First-principles data

Task: estimate the LDA result for cubic LaAlO3 in Pm-3m (at 12 GPa).
Answer: unit-cell parameter a 3.685 Å, crystallographic density D_x 7.100 g/cm3, average nearest-neighbor distance 1.995 Å, minimum distance from La to its nearest neighbors 2.605 Å, longest center-to-vertex distance in the La coordination polyhedron 2.605 Å and relative volume change -4.720 %
Measurements on LaAlO3 (cubic perovskite, Pm-3m) at ambient pressure find a = 3.791 Å. Measurements on LaAlO3 (perovskite, R-3c) at ambient pressure find a density of 6.532 g/cm³ (from unit-cell volume).

Task: estimate the r²SCAN result for Cd₄SSe₂Te in #156 (-0.75% (0001) biaxial strain).
Answer: unit-cell parameter a 4.338 Å, cell length c 14.37 Å, crystallographic density D_x 5.441 g/cm3, average nearest-neighbor distance 2.636 Å, minimum distance from Se to its nearest neighbors 2.656 Å and longest center-to-vertex distance in the Se coordination polyhedron 2.663 Å

Q: What does GGA-PBEsol give for a nanosheet of CdBiO₂Cl?
A: The unit-cell parameter a is 4.242 Å, the lattice constant b is 7.461 Å, the average nearest-neighbor distance is 2.218 Å and the thickness between the outermost atoms is 5.955 Å.

Q: What does GGA-PBE give for ordered Ga₀.₂Al₀.₈Sb in #8?
A: The unit-cell parameter a is 14.61 Å, the lattice constant b is 4.410 Å, the cell length c is 10.79 Å, the crystallographic density D_x is 4.322 g/cm3, the average nearest-neighbor distance is 2.696 Å and the conventional-cell β is 119.6 degrees.

Q: What does PBE+D3(BJ) give for Ta₂WS₆ in #8 (+1% (001) biaxial strain)?
A: The unit-cell parameter a is 5.696 Å, the lattice constant b is 9.867 Å, the cell length c is 6.210 Å, the crystallographic density D_x is 7.377 g/cm3, the average nearest-neighbor distance is 2.434 Å and the minimum distance from S to its nearest neighbors is 2.424 Å.

Q: What does GGA-PBEsol give for CrCS in #31 (-0.5% axial strain in the [001] direction)?
A: The unit-cell parameter a is 2.891 Å, the lattice constant b is 5.237 Å, the cell length c is 4.251 Å, the crystallographic density D_x is 4.956 g/cm3, the average nearest-neighbor distance is 1.798 Å and the minimum distance from S to its nearest neighbors is 1.714 Å.

Task: estimate the GGA-PBE result for CoRh in P4/mmm (at 12 GPa).
Answer: unit-cell parameter a 2.621 Å, cell length c 10.52 Å, crystallographic density D_x 11.16 g/cm3, average nearest-neighbor distance 2.504 Å, minimum distance from Rh to its nearest neighbors 2.569 Å and longest center-to-vertex distance in the Rh coordination polyhedron 2.669 Å

Task: estimate the GGA-PBE result for IrPd₃Si₄ in #6 (+1.5% axial strain in the [001] direction).
Answer: unit-cell parameter a 5.597 Å, lattice constant b 3.424 Å, cell length c 6.241 Å, crystallographic density D_x 8.660 g/cm3, average nearest-neighbor distance 2.437 Å and minimum distance from Pd to its nearest neighbors 2.424 Å